Calculated properties

r2SCAN + SOC run on orthorhombic RhNbSi (Pnma), holes (remark: The undoped crystal's own electrons and holes change the coefficient by 10 μV/K or more up to 10²¹ per cm³ at 300 K, up to 10²¹ at 600 K and up to 10²¹ at 900 K, and the second set's often at heavier doping and lower temperature too. Those values hang on the overlap, and on giving electrons and holes the same relaxation time. HSE06 gives these bands no gap) finished: Seebeck coefficient at 600 K and a carrier concentration of 1e+18 cm⁻³ = 10 μV K⁻¹, Seebeck coefficient at 600 K and a carrier concentration of 1e+19 cm⁻³ = 10 μV K⁻¹, Seebeck coefficient at 600 K and a carrier concentration of 1e+20 cm⁻³ = 11 μV K⁻¹, Seebeck coefficient at 600 K and a carrier concentration of 1e+21 cm⁻³ = 16 μV K⁻¹
r2SCAN + SOC run on 2H-molybdenum sulfoselenide (remark: The undoped crystal's own electrons and holes change the coefficient by 10 μV/K or more up to 10¹⁸ per cm³ at 900 K, and the second set's often at heavier doping and lower temperature too. Those values hang on the gap, and on giving electrons and holes the same relaxation time. r2SCAN usually makes a gap too narrow. HSE06 gives these bands a gap of 1.35 eV) finished: relaxation-time-normalized electrical conductivity of the undoped crystal at 600 K = 0.00098 ×10¹⁸ per Ω m s, relaxation-time-normalized electrical conductivity of the undoped crystal at 900 K = 0.038 ×10¹⁸ per Ω m s
HSE06 + SOC run on HfNBr (Pmmn), holes finished: Seebeck coefficient at 900 K and a carrier concentration of 1e+18 cm⁻³ = 607 μV K⁻¹, Seebeck coefficient at 900 K and a carrier concentration of 1e+19 cm⁻³ = 409 μV K⁻¹, Seebeck coefficient at 900 K and a carrier concentration of 1e+20 cm⁻³ = 212 μV K⁻¹, Seebeck coefficient at 900 K and a carrier concentration of 1e+21 cm⁻³ = 70 μV K⁻¹
r2SCAN run on monoclinic wolframite-type cupric tungstate finished: Cu-projected mean phonon frequency = 198 cm-1, W-projected mean phonon frequency = 191 cm-1, O-projected mean phonon frequency = 477 cm-1
r2SCAN run on rhombohedral V₃GaNiSe₈ (R3m) finished: phonon free energy at 50 K = 31 meV/atom, phonon free energy at 100 K = 27 meV/atom, phonon free energy at 200 K = 8 meV/atom, phonon free energy at 298 K = -22 meV/atom, phonon free energy at 600 K = -156 meV/atom, phonon free energy at 1000 K = -394 meV/atom
PBEsol + SOC run on cubic HfSb (P2₁3) finished: transition temperature Tc calculated with μ* set to 0.10 = 0.00 K, transition temperature Tc calculated with μ* set to 0.16 = 0.00 K
r2SCAN run on monoclinic Al₁₀Si₂O₁₉ (Pm) finished: second-order elastic constant C44 = 84.5 GPa, second-order elastic constant C55 = 68.5 GPa, second-order elastic constant C66 = 58.9 GPa, second-order elastic constant C15 = 9.4 GPa, second-order elastic constant C25 = 12.4 GPa, second-order elastic constant C35 = 23.8 GPa
r2SCAN run on wurtzite-stannite CZSiS finished: frequency of the most intense Raman mode = 383 cm-1, % of total integrated Raman intensity in the dominant peak = 34, Raman efficiency (strongest line) = 1300 ×10⁻⁹ per cm per sr, summed Raman efficiency ΣS_i (all peaks) = 3700 ×10⁻⁹ per cm per sr, average electronic dielectric constant = 6.69
r2SCAN run on CaIn (I4/mmm) finished: plasma frequency = 4.1 eV, root mean square electron velocity on the Fermi surface = 0.67 ×10⁶ m/s, sum of the spin-up and spin-down DOS at the Fermi energy = 0.40 per eV per atom, electron–phonon coupling constant λ = 0.33, transport electron-phonon coupling constant = 0.36, median phonon energy weighted by α_tr²F(ω)/ω = 9.5 meV
HSE06 + SOC run on Ag2CdSnS4 (Pc) finished: S_undoped(900 K) with DOS scattering = -872 μV K⁻¹
r2SCAN+rVV10 run on monoclinic SnBa₃P₃ (P2₁/c), at 600 K finished: upper cut-off frequency enclosing 50% of the integrated spectral thermal conductivity κ(ω) for 100 nm grains = 30 cm-1, upper cut-off frequency enclosing 90% of the integrated spectral thermal conductivity κ(ω) for 100 nm grains = 101 cm-1
r2SCAN run on hexagonal TiAlY₃S₇ (P6₃) (remark: without LO-TO splitting) finished: highest Γ-point phonon frequency = 476 cm-1
r2SCAN run on monoclinic VCr₂Se₄ (C2/m) finished: specific isochoric heat capacity cv at T = 298 K = 0.346 J/g·K
r2SCAN run on monoclinic Cu₃AsSe₂S₂ (C2), at 300 K finished: median mean free path of heat-carrying phonons = 96 nm, median heat-carrier speed = 2.4 km/s, thermal-conductivity-weighted median phonon lifetime = 30 ps
r2SCAN + SOC run on TbIrSi3 (I4mm), holes (remark: The undoped crystal's own electrons and holes change the coefficient by 10 μV/K or more up to 10²¹ per cm³ at 300 K, up to 10²¹ at 600 K and up to 10²¹ at 900 K, and the second set's often at heavier doping and lower temperature too. Those values hang on the overlap, and on giving electrons and holes the same relaxation time. In the DFT code and without spin-orbit coupling, HSE06 gives these bands no gap) finished: maximum S²σ/τ at 300 K = 0.33 ×10¹⁰ W/(m K² s), maximum S²σ/τ at 600 K = 0.81 ×10¹⁰ W/(m K² s), maximum S²σ/τ at 900 K = 1.2 ×10¹⁰ W/(m K² s)
r2SCAN + SOC run on monoclinic SnPdS₃ (C2/m), holes (remark: The undoped crystal's own electrons and holes change the coefficient by 10 μV/K or more up to 10¹⁸ per cm³ at 900 K, and the second set's often at heavier doping and lower temperature too. Those values hang on the gap, and on giving electrons and holes the same relaxation time. r2SCAN usually makes a gap too narrow. HSE06 gives these bands a gap of 1.97 eV) finished: Seebeck coefficient at 600 K and a carrier concentration of 1e+18 cm⁻³ = 620 μV K⁻¹, Seebeck coefficient at 600 K and a carrier concentration of 1e+19 cm⁻³ = 422 μV K⁻¹, Seebeck coefficient at 600 K and a carrier concentration of 1e+20 cm⁻³ = 230 μV K⁻¹, Seebeck coefficient at 600 K and a carrier concentration of 1e+21 cm⁻³ = 89 μV K⁻¹
r2SCAN run on tetragonal Nb₇BaO₉ (P4/mmm), at 300 K (remark: metallic, and in good metals electrons carry most of the heat; the lattice part leaves out scattering by electrons, so may be too high) finished: electronic thermal conductivity from the Wiedemann–Franz law at 300 K = 20 W/m-K, lattice thermal conductivity = 13 W/m-K, lattice thermal conductivity κl in the absence of isotopic disorder = 13 W/m-K, lattice thermal conductivity including grain-boundary scattering (100 nm grains) = 9.4 W/m-K, lattice component of thermal diffusivity = 5.2 mm²/s, CV per unit volume = 2.58 MJ/(m³ K), heat-capacity-weighted phonon–phonon linewidth in per cent of frequency = 0.60
r2SCAN run on NiAs-type titanium monosulphide finished: electron–phonon coupling constant λ = 0.56, partial λ of the lowest three phonon branches relative to λ_tot = 59 %, SC transition temperature (Tc) = 2.7 K, superconducting Tc from anisotropic theory = 3.2 K, McMillan Tc = 3.1 K, superconducting transition temperature from the Allen–Dynes formula = 3.2 K
r2SCAN+rVV10 run on graphite (carbon) (P6₃/mmc) finished: phonon free energy at 50 K = 174 meV/atom, phonon free energy at 100 K = 174 meV/atom, phonon free energy at 200 K = 172 meV/atom, phonon free energy at 298 K = 168 meV/atom, phonon free energy at 600 K = 137 meV/atom, phonon free energy at 1000 K = 56 meV/atom
HSE06 + SOC run on rhombohedral aluminium trifluoride, electrons finished: Seebeck coefficient at 600 K and a carrier concentration of 1e+18 cm⁻³ = -505 μV K⁻¹, Seebeck coefficient at 600 K and a carrier concentration of 1e+19 cm⁻³ = -309 μV K⁻¹, Seebeck coefficient at 600 K and a carrier concentration of 1e+20 cm⁻³ = -132 μV K⁻¹
r2SCAN + SOC run on triclinic AgH₃C₅O₃S (P1̄), electrons (remark: The electrons are so heavy that they may hop rather than move in bands, which the calculation assumes) finished: Seebeck coefficient at 900 K and a carrier concentration of 1e+18 cm⁻³ = -740 μV K⁻¹, Seebeck coefficient at 900 K and a carrier concentration of 1e+19 cm⁻³ = -542 μV K⁻¹, Seebeck coefficient at 900 K and a carrier concentration of 1e+20 cm⁻³ = -342 μV K⁻¹, Seebeck coefficient at 900 K and a carrier concentration of 1e+21 cm⁻³ = -134 μV K⁻¹
r2SCAN run on rhombohedral TaCu₃Te₃Se (R3m) finished: refractive index n⊥ for polarisation normal to c = 2.916, index of refraction for c-polarized light = 2.829
r2SCAN run on Ti2P (P-62m) finished: formation energy per atom = -1.15 eV atom⁻¹
r2SCAN run on orthorhombic SnIn₂TeO₈ (Cmmm) finished: band center of the strongest IR absorption = 438 cm-1, intensity of the strongest IR band = 2691 km/mol, infrared intensity sum = 8520 km/mol, maximum polar LO phonon wavenumber = 798 cm-1